Computed values

With r2SCAN, we obtain for germanium (Ge) in Fd3̄m, #227 (biaxial tension, εxx = εyy, σzz = 0, z ⊥ (110)) a Ge–Ge bond length (most elongated bond, biaxial strain ε = 0%) of 2.460 Å, a Ge–Ge bond length (most elongated bond, biaxial strain ε = 0.8%) of 2.475 Å, a Ge–Ge bond length (most elongated bond, biaxial strain ε = 2%) of 2.500 Å, a Ge–Ge bond length (most elongated bond, biaxial strain ε = 4%) of 2.541 Å, a Ge–Ge bond length (most elongated bond, biaxial strain ε = 6%) of 2.583 Å and a Ge–Ge bond length (most elongated bond, biaxial strain ε = 8%) of 2.628 Å.